Ta2NbO6 (P4_2/mnm, no. 136)
functional: r2SCAN
bulk modulus: 247 GPa

La2Cu3Ga2 (C2/m, no. 12)
functional: r2SCAN
quadrupole coupling size (Ga): 14.8 MHz
highest NQR line (Ga): 7.47 MHz

Ta8Mn (I4/mmm, no. 139)
functional: r2SCAN
states at Fermi level with spin-orbit coupling: 1.11 per eV per atom
cohesive energy with spin-orbit coupling: 7.02 eV/atom

FrK2Ag3Bi2 (R-3m, no. 166)
functional: r2SCAN+rVV10
electron density of states mass: 0.26 m_e
effective density of conduction states at 300 K: 3.3e+18 per cm³
distance to the next conduction band: 0.87 eV
hole mass: 0.55 m_e
hole density of states mass: 3.7 m_e
effective density of valence states at 300 K: 1.8e+20 per cm³